First-principles data

Within r2SCAN meta-GGA, Mn(BH4)2 (P-4n2, tetragonal) is found to have a mean Bader basin volume (Mn) of 12.3 Å³, a mean Bader basin volume (B) of 3.7 Å³ and a mean Bader basin volume (H) of 8.9 Å³.

ScNb2Si2 (scandium niobium silicide) (P4/mbm, tetragonal) was studied in r2SCAN meta-GGA, where its mean Bader basin volume (Sc) equals 10.8 Å³, its mean Bader basin volume (Nb) equals 17.1 Å³ and its mean Bader basin volume (Si) equals 18.6 Å³.